Calculated properties

crystal & symmetry & case & theory & remark & result \\
\hline
cubic perovskite TiSrO3 & - & point defect Ru_Ti & DD-RSH-CAM & - & distance between Ru and its nearest neighbor O in the +4 charge state 1.82 Å; ruthenium displacement from the lattice site in the +4 charge state 0.00 Å; distance between Ru and its nearest neighbor O in the +3 charge state 1.88 Å; ruthenium displacement from the lattice site in the +3 charge state 0.01 Å; distance between Ru and its nearest neighbor O in the +2 charge state 1.86 Å; ruthenium displacement from the lattice site in the +2 charge state 0.00 Å \\
HfO2 & Pca21 & Ru on Hf's site & HSE06 & - & distance between Ru and its nearest neighbor O in the +3 charge state 1.82 Å; ruthenium displacement from the lattice site in the +3 charge state 0.12 Å; distance between Ru and its nearest neighbor O in the +2 charge state 1.82 Å; ruthenium displacement from the lattice site in the +2 charge state 0.06 Å; distance between Ru and its nearest neighbor O in the +1 charge state 1.88 Å; ruthenium displacement from the lattice site in the +1 charge state 0.29 Å \\
ferroelectric orthorhombic ZrO2 & - & point defect Ru_Zr & HSE06 & - & distance between Ru and its nearest neighbor O in the +3 charge state 1.69 Å; ruthenium displacement from the lattice site in the +3 charge state 0.29 Å; distance between Ru and its nearest neighbor O in the +2 charge state 1.75 Å; ruthenium displacement from the lattice site in the +2 charge state 0.27 Å; distance between Ru and its nearest neighbor O in the +1 charge state 1.87 Å; ruthenium displacement from the lattice site in the +1 charge state 0.31 Å \\
alpha-quartz GeO2 & P3121 & interstitial Ru & r2SCAN & - & distance between Ru and its nearest neighbor O in the +5 charge state 1.83 Å; distance between Ru and its nearest neighbor O in the +2 charge state 2.06 Å; distance between Ru and its nearest neighbor O in the +1 charge state 1.98 Å; distance between Ru and its nearest neighbor O in the 0 charge state 2.09 Å \\
tetragonal TiBaO3 & - & point defect Ru_i & HSE06 & the perfect host is probably unstable at 0 K & distance between Ru and its nearest neighbor O in the +4 charge state 1.89 Å; distance between Ru and its nearest neighbor O in the +3 charge state 1.92 Å; distance between Ru and its nearest neighbor O in the +2 charge state 2.02 Å; distance between Ru and its nearest neighbor O in the +1 charge state 2.08 Å; distance between Ru and its nearest neighbor O in the 0 charge state 2.08 Å \\
tetragonal TiPbO3 & #99 & point defect Ru_i & DD-RSH-CAM & - & distance between Ru and its nearest neighbor O in the +4 charge state 1.89 Å; distance between Ru and its nearest neighbor O in the +3 charge state 1.90 Å; distance between Ru and its nearest neighbor O in the +2 charge state 1.99 Å; distance between Ru and its nearest neighbor O in the +1 charge state 2.05 Å; distance between Ru and its nearest neighbor O in the 0 charge state 2.06 Å \\
B-Nb2O5 & - & point defect Ru_Nb & DD-RSH-CAM & - & distance between Ru and its nearest neighbor O in the -3 charge state 1.98 Å; ruthenium displacement from the lattice site in the -3 charge state 0.26 Å \\
rutile TiO2 & #136 & point defect Ru_Ti & r2SCAN & - & distance between Ru and its nearest neighbor O in the -2 charge state 2.02 Å; ruthenium displacement from the lattice site in the -2 charge state 0.00 Å \\
ferroelectric LiTaO3 & R3c & Ru on Ta's site & r2SCAN & - & distance between Ru and its nearest neighbor O in the -3 charge state 2.04 Å; ruthenium displacement from the lattice site in the -3 charge state 0.12 Å \\